Calculated properties

Task: estimate the mBJ result for SbAsN2O2 in P1 (remark: doubtful).
Answer: directional harmonic mean hole mass ⟨1/mh*⟩⁻¹ 2.748 m₀

Q: What does LDA give for ScCoH3 (scandium cobalt hydride) in Cmcm?
A: The atomic volume is 7.3 Å^3/atom.

Task: estimate the rMS-RPBEl result for the point defect Ni(Si) in Hf3Si2 (hafnium silicide) in P4/mbm (substituted fraction x = 1/12).
Answer: average DOS within approximately ±0.4 eV of the Fermi level 0.713 states/eV per atom

Task: estimate the HSE06 result for Ba9In4 intermetallic in I4/m.
Answer: calculated electronic band gap 0.00 eV